Simulation summary

Q: What does r²SCAN+rVV10 give for a F3PbTl(11-23) slab (space group R3m) (remark: perhaps lowered by a distortion)?
A: The E_surf is 0.32 J/m^2.

Q: What does r²SCAN+rVV10 give for the (100) surface of AgPbF3 (space group Pnma) (remark: perhaps lowered by a distortion)?
A: The E_surf is 0.28 J/m^2.

Q: What does r²SCAN+rVV10 give for a Cs2Te3Ti(110) slab (space group Cmcm) (remark: perhaps lowered by a distortion)?
A: The E_surf is 0.27 J/m^2.

Q: What does r²SCAN+rVV10 give for a CdI(11-23) slab (space group R3m)?
A: The E_surf is 0.28 J/m^2.

Task: estimate the DFT (PBEsol) result for the (11-22) surface of Pd4SbAs3 (space group P-6m2).
Answer: E_surf 0.80 J/m^2

Q: What does r²SCAN+rVV10 give for a Mg3Se2Te(101) slab (space group Cc)?
A: The E_surf is 0.56 J/m^2.

Q: What does DFT (PBEsol) give for a C2CrTc2(10-10) slab (space group P63/mmc) (without spin polarization)?
A: The E_surf is 3.47 J/m^2.

Q: What does DFT (r2SCAN) give for a GeH2K2(100) slab (space group P21/m)?
A: The E_surf is 0.15 J/m^2.

Task: estimate the DFT (r2SCAN) result for a CSi(100) slab (space group Pnnm).
Answer: E_surf 2.34 J/m^2
In the lab, CSi (phase not stated) shows a mean surface energy of 2.8 J/m² (ceramic).

Task: estimate the DFT (PBEsol) result for an AlGe5Ni3Zn(101) slab (space group Immm) (without spin polarization).
Answer: E_surf 1.08 J/m^2

Task: estimate the r²SCAN+rVV10 result for a Ga2Sb4Te5Zn6(920) slab (space group P21) (remark: may be polar).
Answer: E_surf 0.55 J/m^2

Q: What does DFT (r2SCAN) give for a S4Sc3(021) slab (space group Cmmm)?
A: The E_surf is 0.55 J/m^2.

Task: estimate the r²SCAN+U result for an Ag2BiNi2O12V3(001) slab (space group I41/acd) (remark: may be polar).
Answer: E_surf 0.99 J/m^2

Q: What does DFT (r2SCAN) give for a Be3Ni(100) slab (space group Pm-3m) (without spin polarization)?
A: The E_surf is 2.40 J/m^2.

Q: What does DFT (r2SCAN) give for a CaNb2O6(01-11) slab (space group P-3)?
A: The E_surf is 0.76 J/m^2.

Task: estimate the r²SCAN+rVV10 result for a BiO6PbYZr(001) slab (space group P1).
Answer: E_surf 0.19 J/m^2

Task: estimate the r²SCAN+rVV10 result for a BiIn3Te2(01-11) slab (space group P-3m1).
Answer: E_surf 0.50 J/m^2

Task: estimate the r²SCAN+rVV10 result for an In5P6Tl(21-30) slab (space group P31m).
Answer: E_surf 0.74 J/m^2

Task: estimate the DFT (r2SCAN) result for a Dy3GaSn4(11-20) slab (space group P-6).
Answer: E_surf 0.80 J/m^2

Q: What does DFT (r2SCAN) give for the (001) surface of Zr2NbSe (space group P4/nmm)?
A: The E_surf is 0.09 J/m^2.

Task: estimate the DFT (PBEsol) result for a CuLiSb(331) slab (space group F-43m).
Answer: E_surf 0.87 J/m^2

Q: What does DFT (r2SCAN) give for an AlGa4Mn2Ni8Si(0001) slab (space group R-3m)?
A: The E_surf is 1.42 J/m^2.

Task: estimate the DFT (r2SCAN) result for a Cl2CsGaS(100) slab (space group Immm).
Answer: E_surf 0.10 J/m^2

Task: estimate the r²SCAN+rVV10 result for a BiGa3InKNa3Sb15(10-1) slab (space group Pm) (remark: may be polar).
Answer: E_surf 0.56 J/m^2

Task: estimate the r²SCAN+rVV10 result for a BrCd2IO4Sb2(001) slab (space group Pm).
Answer: E_surf 0.24 J/m^2

Task: estimate the DFT (r2SCAN) result for the (100) surface of Zr6InSb (space group Pm-3).
Answer: E_surf 1.52 J/m^2

Q: What does DFT (r2SCAN) give for a Ge2N8Ti5(310) slab (space group Cmmm)?
A: The E_surf is 1.51 J/m^2.

Q: What does DFT (r2SCAN) give for an In3S4Se2Tl3(001) slab (space group C2/m)?
A: The E_surf is 0.16 J/m^2.

Task: estimate the DFT (r2SCAN) result for a Sb3Ti5(11-20) slab (space group P63/mcm) (remark: perhaps lowered by a distortion).
Answer: E_surf 1.15 J/m^2

Q: What does DFT (r2SCAN) give for a Li5O5Ta(001) slab (space group C2/m)?
A: The E_surf is 0.77 J/m^2.

Task: estimate the DFT (r2SCAN) result for an Ag2Te4TiZn(001) slab (space group I-42m) (remark: may be polar).
Answer: E_surf 0.73 J/m^2

Task: estimate the DFT (r2SCAN) result for a C6MoRe2W3(10-10) slab (space group P-6).
Answer: E_surf 3.73 J/m^2